Calculated properties

We ran DFT (LDA) on Sc5Pt4Li in P4/mmm, tetragonal and found that its DOS near E_F (about ±0.2 eV) is 0.736 states/eV per atom.
When TaCo5Al4 in P4/mmm, tetragonal is calculated with MACE-MPA-0 (machine-learned potential), the atomic volume is 12 A^3/atom.
When NbMnFe in Imma (+2% uniaxial strain along [100]) is calculated with DFT-PBEsol, the theoretical VBM–CBM gap is 0.0 eV.
When CaCuCl4 in I4/mcm is calculated with DFT (r2SCAN), the magnetic moment is 0.2 μ_B/atom.
We ran rev-vdW-DF2+SOC on MnIr3O8 in R-3m, rhombohedral (+1% uniaxial strain parallel to [11-20]) and found that its DOS near E_F (about ±0.4 eV) is 0.584 states/eV per atom, its largest single-site spin moment (m_max) is 2.829 μ_B and its maximum absolute local orbital moment is 0.050 μ_B.
When B-Ta2O5 (-4.5% uniaxial strain parallel to [100]) is calculated with LAK (remark: doubtful), the harmonic mean of the directional hole effective masses is 4.035 m_e.
We ran BEEF-vdW on Co3IrGe4 in C2/m, monoclinic and found that its DOS near E_F (about ±0.2 eV) is 0.542 states/eV per atom.
We ran GAM on BaCuZnAl in R3m, rhombohedral and found that its formation energy per atom is 0.2 eV atom⁻¹.
We ran MGGAC on Ta2Cr2AlC3 in P63/mmc, hexagonal (+0.5% (0001) biaxial strain) and found that its DOS near E_F (about ±0.4 eV) is 0.228 states/eV per atom, its spin polarization P close to the Fermi level is -12.56 % and its largest single-site spin moment (m_max) is 1.912 μ_B.
When WMn2InB4 in Pmmm, orthorhombic is calculated with hybrid DFT (HSE06) (remark: doubtful: it includes the strain energy of another functional's geometry), the formation energy per atom is 0.0 eV atom⁻¹.
When CaScPb6 in P4/mmm, tetragonal is calculated with PET-OMat-S (machine-learned potential), the elastic stiffness constant C44 is 14.96 GPa, the Poisson's ratio (Hill) is 0.372, the longitudinal sound speed in the polycrystalline material is 2.492 km s⁻¹, the transverse wave speed c_T in a polycrystalline solid is 1.126 km s⁻¹ and the θ_D from elastic constants is 122.6 K.
We ran DFT-PBEsol on K2NiPbO4 in P2/m, monoclinic (ferromagnetic (001) sheets with alternating magnetization) and found that its atomic volume is 14 A^3/atom.
When CaSiSe3 in Pm-3m is calculated with WC, the atomic volume is 23 A^3/atom.
When Fe6ZnSi in R-3m, rhombohedral is calculated with DFT-PBEsol, the atomic volume is 11 A^3/atom.
We ran DFT (LDA) on CoPdSi4 in P4/mmm and found that its DOS near E_F (about ±0.2 eV) is 0.208 states/eV per atom.
We ran DFT-PBEsol on a sheet of Mo2S2SeTe (+1.6% biaxial strain in its plane) and found that its spectral absorptance of the suspended film at a wavelength of 589 nm is 11.07 % and its spectral absorptance of the suspended film at a wavelength of 193 nm is 8.856 %.